Computed values

At the r2SCAN level, Ag$_{3}$Sn (space group Pmmn) (Strukturbericht D0_a, b < c < a setting, stretched along [001] under uniaxial stress) shows a relative change in volume ΔV/V$_{0}$ under 1% tensile strain of 0.3 %, a relative change in volume ΔV/V$_{0}$ under 2.5% tensile strain of 0.7 %, a relative change in volume ΔV/V$_{0}$ under 5% tensile strain of 1.5 %, a relative change in volume ΔV/V$_{0}$ under 7.5% tensile strain of 2.2 %, a relative change in volume ΔV/V$_{0}$ under 10% tensile strain of 3.2 % and a relative change in volume ΔV/V$_{0}$ under 12.5% tensile strain of 4.3 %.
At the RPBE-D3//r2SCAN+rVV10 level, F$_{2}$ on clean AlN(10$\bar{1}$0) (coverage 1.08 per nm², reacted: split into 2 × F (on Al), 1 F-F bond opened) (remark: not checked against measurements) shows a reactive adsorption energy relative to the gas-phase molecule (negative = exothermic) of -6.37 eV.
According to r2SCAN+rVV10, the band of the antisymmetric deformation of CH3 bonded to O (6 modes per cell) at the reacting site before the step O-Hf(OMe)3* → O-HfH(OMe)2* + H2C=O (earlier: Hf(OMe)4 monomer binds at O-H and loses OMe as MeOH) on α-cristobalite SiO$_{2}$(101) slab bearing 4.9 single silanols (≡Si-OH) per square nanometer of surface (cell covering 1.6 square nanometres) (remark: such values missed their lab check in r2SCAN+rVV10) has a harmonic freq. (intensity-weighted avg.) of 1487 cm⁻¹ and a harmonic wavenumber with deuterium substituted for hydrogen of 1072 cm⁻¹.
At the r2SCAN with half a core hole level, an O atom (of a hydroxyl; neighbours Ga at 1.93 Å (which has 5 O), In at 2.21 Å (6 O), Ga at 2.34 Å (5 O); H at 0.983 Å; 0.98 Å from the defect) at interstitial H (charge +1; as a hydroxyl; nearest metals Ga at 2.4 Å, In at 2.6 Å, Ga at 2.8 Å, Ga at 2.9 Å and In at 3.0 Å) in amorphous indium-gallium oxide (2:1 In:Ga) (1 eV smearing, energy calibration from the experimental ZnO peak position) (remark: such values missed their lab check; a learned potential made the glass) shows an oxygen K-edge XAS onset (0.25 Mb cross-section threshold) of 533.81 eV, a centroid energy of the O K-edge absorption spectrum between 528 and 548 eV of 540.35 eV, an O K-edge NEXAFS peak position (1st of 2) of 535.8 eV and an O K-edge absorption peak energy (2nd of 2 peaks) of 540.4 eV.
According to optB88-vdW//rev-vdW-DF2, the surface step CH$_{3}$OH* → CH$_{3}$* + OH* on Ir (211) precovered by 1.6 (EtCp) per nm² (1.82 nm² of surface per periodic cell) (remark: not checked against measurements) has a ΔE of reaction with adsorbates at infinite separation of -1.07 eV.
According to HSE06, B on Al's site in Ga7AlAs8 (space group F-43m) (an ordered alloy, with the pure elements as reservoirs) (remark: not checked against measurements) has a ΔH$_{f}$ (E$_{F}$ = E$_{VBM}$ + E$_{g}$/2) of 2.00 eV, a q minimizing the formation energy E$_{f}$(q) at E$_{F}$ = E$_{g}$/2 above the VBM of 0.00 e and a defect formation energy ΔH$_{D}$,q (q = 0, E$_{F}$ = E$_{V}$) of 2.00 eV.
At the HSE06 level, interstitial H near the HfO$_{2}$/GaAs(001) interface, the GaAs being Ga-terminated (2.5 Å into the GaAs from interface 2, the lower cation-terminated (001) face of GaAs against HfO2, bonded to 1 As at charge +1, bonded to 1 Ga at charge -1) (remark: one site in one model; this method missed its lab check) shows a thermodynamic charge-state transition energy (+1/-1) from the valence band top of GaAs of 0.72 eV, a trap depth below the GaAs conduction band edge, +1/-1 transition of 0.53 eV, a thermodynamic transition level ε(+1/-1) relative to the valence band maximum of amorphous HfO$_{2}$ of 2.93 eV and an E$_{C}$ − E$_{t}$ (+1/-1, a-HfO$_{2}$) of 2.62 eV.
According to PBEsol on HSE06 geometries, a defect pair of silicon replacing hafnium and titanium replacing hafnium (Si$_\text{Hf}$–Ti$_\text{Hf}$) in HfO$_{2}$ (space group Pca2$_{1}$) (charge -3, spin 3/2, about C1 symmetry, nucleus: O with 1 Si at 1.67 Å, 1 Hf at 2.11 Å and 1 Ti at 2.20 Å, 2.2 Å from the atom with the most spin) (remark: a state with opposed spins is lower; the ground state is unsure; the electron may be partly the host's own) has a ¹⁷O Fermi contact term of -13.5 MHz, a ¹⁷O anisotropic HFCC A$_{aniso}$ (A∥ = A$_{iso}$ + 2A_aniso) of -2.56 MHz and a Voronoi spin population of the atom of 0.086 electrons.
According to RPBE//r2SCAN+rVV10, the ligand transfer O* + Hacnac → O-H* + acnac* (acnac = 4-iminopent-2-en-2-olate), which hands acnac to a top Al atom (originally bonded to 3 O) on bare a-Al$_{2}$O$_{3}$ (simulation cell with a 1.11 nm² cross-section parallel to the surface) (remark: not checked against measurements; one patch of a glass that a learned potential made) has an E$_{ads}$ of the reactant prior to reaction (more negative = stronger binding) of -0.80 eV, a ΔE$_{rxn}$ (separated reactants → product) of -1.32 eV and a reaction energy relative to the separated reactants, surface in its most stable configuration found of -0.90 eV.
According to r2SCAN, solute Ta atoms in NbN (space group P$\bar{6}$m2) (chemical potentials bounded by the elemental phases or spontaneous vacancy formation, competing compounds not considered) (remark: this method missed its lab check) has an equilibrium E$_{a}$ for Nb-vacancy-assisted diffusion from the ground-state site, Nb-rich of 6.84 eV and an equilibrium activation energy Q for diffusion via Nb vacancies in the N-rich limit, measured from its lowest-energy site of 4.19 eV.
At the HSE06 level, an O vacancy in amorphous Sn-Zn oxide (Sn:Zn = 2:1) (mean over sites) (remark: a learned potential made the glass; not checked against measurements) shows a lowest single-hop vacancy migration barrier, charge +2 of 0.71 eV.
At the LAK on r2SCAN geometries level, a Ga atom (bonded to 4 O; 3.25 Å from the defect) at interstitial H (charge +1; as a hydroxyl; nearest metals Zn at 2.3 Å, Zn at 2.5 Å, Ga at 2.7 Å, Ga at 3.0 Å and In at 3.0 Å) in amorphous InGaZnO4 (cooled at 270 K/ps) (remark: such values missed their lab check; a learned potential made the glass) shows a ⁷¹Ga quadrupolar coupling constant C_Q of -23.1 MHz.
At the G0W0@ωB97X-D3(BJ)//ωB97X-D3(BJ) level, gaseous (CF3)2CHOH (name: hexafluoroisopropanol) (remark: not checked against measurements) shows an ionization energy of occupied level 12, counted from the highest, degenerate levels grouped of 20.2 eV, an ionization energy of occupied level 13, counted from the highest, degenerate levels grouped of 20.4 eV, an ionization energy of occupied level 14, counted from the highest, degenerate levels grouped of 20.9 eV, an ionization energy of occupied level 15, counted from the highest, degenerate levels grouped of 21.2 eV, an ionization energy of occupied level 16, counted from the highest, degenerate levels grouped of 23.1 eV and an ionization energy of occupied level 17, counted from the highest, degenerate levels grouped of 24.4 eV.
According to BEEF-vdW on rev-vdW-DF2 geometries, an ordered monolayer of the carboxylic acid C5H10O2 (R-COOH → RCOO* + ½ H2, R = butyl) on clean TiC(100) (remark: this kind of calculation missed its lab check) has a grafting density giving the lowest per-molecule energy (of 3.57, 4.29 and 5.36) of 3.57 molecules/nm².
According to rev-vdW-DF2, SiH$_{2}$I$_{2}$ adsorbed on Si-terminated CoSi$_{2}$(111) precovered with 3.4 ethylcyclopentadienyl (EtCp) per nm² (1.49 nm² of surface per periodic cell) (remark: the layer has a lower arrangement that the search missed) has a Bader net charge Q$_{ads}$ of 0.01 e, a ΔΦ (after minus before adsorption) of 0.25 eV and a highest unscaled harmonic adsorbate frequency ω$_{max}$ of 2219 cm⁻¹.
At the LAK on r2SCAN geometries level, an In atom (bonded to 6 O; 2.85 Å from the defect) at an O vacancy with one H 3.0 Å away (charge +1; as H on metal; the missing O was bonded to 2 In and 2 Ga; the metals nearest to the vacant site are In at 2.2 Å, Ga at 2.4 Å, Ga at 2.4 Å, In at 2.8 Å and Ga at 3.4 Å) in amorphous indium-gallium oxide (1:1 In:Ga) (remark: such values missed their lab check, which had only other elements; a learned potential made the glass) shows an indium-115 quadrupolar coupling C_Q of -299 MHz.
According to rev-vdW-DF2, a HfSSe (S-Hf-Se from the bottom) on HfSe$_{2}$ bilayer sliding from AbC AcB to AbC BaC stacking (anion positions in capital letters, lowest plane first, strained to remove the lattice mismatch) (remark: not checked against measurements) has a lattice parameter a of 3.703 Å, a Δ(V$_{vac}$,top − V$_{vac}$,bottom) of -95.5 mV and a switchable vertical polarization in 2D (half the absolute difference in areal dipole density between the two states) of 0.423 pC/m.
At the optB88-vdW//rev-vdW-DF2 level, N$_{2}$H$_{4}$* → NH$_{2}$NH* + H* on Ru(0001) precovered with 5.9 O/nm² (1.02 nm² of surface per periodic cell) (remark: the same calculation in rev-vdW-DF2 missed its lab check on clean surfaces' barriers; any barrier to entering the layer is left out) shows a transition-state energy referenced to the vapor-phase reactant of -0.69 eV.
At the r2SCAN+rVV10 level, the ligand transfer F* + Ga(CH3)3 → CH3* + GaF(CH3)2, which hands CH3 to a top Li atom (originally bonded to 5 F) on LiF(100) (1.18 nm² cell) shows a zero-point vibrational energy correction to the adsorption energy before reaction of 0.01 eV.
At the r2SCAN level, an O atom (bonded to 1 In and 2 Ga; 3.85 Å from the defect) at an O vacancy holding two H (charge 0; as two H on metals; the missing O was bonded to 1 In, 1 Ga and 1 Zn; nearest metals Zn at 1.8 Å, Ga at 2.1 Å, In at 2.6 Å, Ga at 3.1 Å and Ga at 3.2 Å) in amorphous InGaZnO_x (In/Ga/Zn molar ratio 1/2/1) (remark: not checked against measurements; a learned potential made the glass; with the core hole its sign may differ) shows an initial-state contribution to the O 1s binding energy shift from the average over O atoms in the defect-free film of 0.15 eV and an initial-state O 1s core-level binding energy shift relative to the same atom in the defect-free structure of 0.27 eV.
According to r2SCAN, a C dangling bond (backed by three C, a C on a Si site of the top layer) with As in place of the C near the interface of SiO2 on the polar faces of 4H-SiC (model 4) (1.1 Å inside 4H-SiC from interface 1, SiO$_{2}$/4H-SiC on the (0001) Si face) (remark: one site in one model; shallow levels aren't counted) has an equilibrium defect charge for any Fermi-level position in the band gap of 4H-SiC of 0.00 e.
At the LAK with a full core hole on r2SCAN geometries level, an O atom (of a hydroxyl; neighbours Zn at 2.05 Å (which has 4 O), Zn at 2.05 Å (4 O), Ga at 2.19 Å (5 O); H at 0.977 Å; 0.98 Å from the defect) at interstitial H (charge +1; as a hydroxyl; nearest metals Zn at 2.4 Å, Zn at 2.4 Å, Zn at 2.5 Å, Ga at 2.6 Å and Ga at 2.7 Å) in amorphous gallium-zinc oxide (1:1 Ga:Zn) (remark: such values missed their lab check; a learned potential made the glass; includes a lasting rearrangement of the glass) shows a change in oxygen K-edge X-ray absorption onset energy from that of the same atom without the defect of 1.45 eV and a centre-of-gravity shift of the O K-edge absorption spectrum with respect to the same atom in the defect-free cell of 0.60 eV.
According to r2SCAN, Si (Fd-3m) with Ti on 0.781% of the Si sites (3.9×10²⁰ cm⁻³) (periodic array of neutral dopants, at the undoped r2SCAN lattice, no spin-orbit coupling) (remark: the same calculation in HSE06 missed its lab check) has a theoretical ΔE$_{g}$ on doping (host-like band edges) of -0.033 eV.
According to harmonic transition-state theory on optB88-vdW//rev-vdW-DF2, CH$_{3}$CH(CH$_{3}$)OH* → CH$_{3}$CH(CH$_{3}$)O* + H* on Rh(111) at a MeCp precoverage of 1.9 nm⁻² (1.57 nm² of surface per periodic cell) (remark: the same calculation in rev-vdW-DF2 missed its lab check on clean surfaces' barriers; any barrier to entering the layer is left out; may be too fast, as any rise to the separated fragments isn't counted) has a log10 of the reactive sticking coefficient at 300 °C, neglecting site blocking by the layer of -0.9.